When Sn3V2Te10 in C2/m is calculated with DFT-HSE06, the calculated E_g is 0.00 eV.

When a neutral As interstitial in In2Ga2P3As in Fmm2 (32-atom cell) is calculated with DFT-r2SCAN, the net spin magnetization integrated over the cell is 1 μB and the maximum local spin moment is 0.181 μB.

We ran SCAN on a sheet of In3GaSe4 (remark: doubtful) and found that its VBM depth below vacuum is 6.21 eV.

When tin-site bismuth in SnSb11 in P3m1 (1 in 4) is calculated with DFT-PBEsol, the average DOS within approximately ±0.4 eV of the Fermi level is 0.286 states/eV per atom.

When HfTi5Ga6 in Immm is calculated with DFT-r2SCAN, the lattice constant a is 3.995 Å, the b lattice parameter is 7.953 Å and the lattice parameter c is 12.01 Å.

We ran DFT-PBEsol on Mg2GeO4 (magnesium orthogermanate) in Fddd and found that its lowest zone-center optical phonon frequency (negative if imaginary) is 27.51 1/cm.

We ran r2SCAN+D3(BJ) on I substituting for Se in Bi3SbSeTe5 in R3m (1 in 4) and found that its lattice constant a is 4.371 Å, its lattice parameter c is 61.69 Å, its average nearest-neighbor distance at the 3-coordinate dopant site is 3.211 Å and its per-atom volume change ΔV/V_0 is 2.101 %.

When CuIn2Sb2 in P21/c is calculated with DFT-r2SCAN, the average DOS within approximately ±0.2 eV of the Fermi level is 0.338 states/eV per atom.